Compound  Symmetry  System  Functional  Proportion of the total ballistic conductance G$_{bal}$ in atomic plane 12 from the top (a plane of silicon) [%]  Proportion of the total ballistic conductance G$_{bal}$ in atomic plane 13 from the top (a plane of silicon) [%]  Proportion of the total ballistic conductance G$_{bal}$ in atomic plane 14 from the top (a plane of titanium) [%]  Proportion of the total ballistic conductance G$_{bal}$ in atomic plane 15 from the top (a plane of silicon) [%]  Proportion of the total ballistic conductance G$_{bal}$ in atomic plane 16 from the top (a plane of silicon) [%]  Proportion of the total ballistic conductance G$_{bal}$ in atomic plane 17 from the top (a plane of titanium) [%]
TiSi2  Fddd  free-standing 1.24 nm thick (010) film, with a the shortest axis and c the longest, 18 atomic layers, both faces Si-terminated and cut 0.72 Å above the next Ti layer, with 4.9 O atoms/nm² adsorbed in an ordered layer on the top face, 300 K, current along [100], by projection on atomic spheres  DFT (r2SCAN)  1.5  1.3  12.8  1.5  1.8  19.1